{"compound": "Cr3InMg2S8", "space_group": "R-3m", "method": "r²SCAN", "average volume per atom [Å³/atom]": 20}
{"compound": "Na3VF6 (sodium hexafluorovanadate(III))", "space_group": "P21/c", "method": "GGA-PBE", "calculated minimum direct energy gap [eV]": 0.36}
{"compound": "YFeCo2", "space_group": "R-3m", "method": "GGA-PBE", "maximum local magnetic moment [μB]": 2.52, "net magnetization [T]": 0.88, "absolute DOS spin polarization at E_F [%]": 45, "energy of the lowest non-ferromagnetic order relative to the ferromagnetic state [meV per magnetic atom]": 93}
{"compound": "FeLiAs2O7", "space_group": "C2", "method": "r2SCAN+U", "maximum local magnetic moment [μB]": 4.01, "net magnetization [T]": 0.00, "energy of the lowest non-ferromagnetic order relative to the ferromagnetic state [meV per magnetic atom]": -19, "expt.": "ordered moment = 4.28 μB (for Fe, incommensurate spiral structure, neutron powder diffraction)"}
{"compound": "Zn2P2Se6", "space_group": "P-1", "method": "r2SCAN+rVV10", "formation energy per atom [eV atom⁻¹]": -0.4}
{"compound": "TiTa4W3", "space_group": "Im-3m", "system": "no spin", "method": "r²SCAN", "volumetric mass density [g/cm3]": 16.16, "density of states at the Fermi energy [per eV per atom]": 1.032}
{"compound": "Na2Ru(OH)6", "space_group": "P-1", "method": "r2SCAN+rVV10", "volumetric mass density [g/cm3]": 3.21, "E_hull (compound itself excluded from the hull) [meV/atom]": 4, "cohesive energy (E_coh) [eV atom⁻¹]": 3.95}
{"compound": "Ni3LiO4", "space_group": "Cmmm", "method": "HSE", "formation energy per atom [eV atom⁻¹]": -1.5}
{"compound": "Hg3AsSeI", "space_group": "P3", "method": "r2SCAN+rVV10", "average volume per atom [Å³/atom]": 31}
{"compound": "Eu2C6HS", "space_group": "R3m", "method": "r²SCAN", "volumetric mass density [g/cm3]": 5.20, "E_hull (compound itself excluded from the hull) [meV/atom]": 25, "cohesive energy (E_coh) [eV atom⁻¹]": 6.15, "density of states at the Fermi energy [per eV per atom]": 0.19}
{"compound": "orthorhombic perovskite barium titanate", "method": "r2SCANh", "calculated band gap E_g [eV]": 3.5, "expt.": "BaTiO3 (P4mm): band gap = 3.2 eV (undoped)"}
{"compound": "ThCuCl6", "space_group": "C2", "method": "r²SCAN", "total magnetic moment per atom [Bohr magnetons per atom]": 0.0}